| crystal | theory | calculated energy gap [eV] |
|---|---|---|
| orthorhombic perovskite GaO₃Y | evGW0 | 6.7 |